Computed values

At the r2SCAN meta-GGA level, 99Ru Mössbauer spectroscopy of monoclinic Ru3Sc7 (C2/m) shows a mean IS (vs. metallic Ru) of 0.05 mm/s.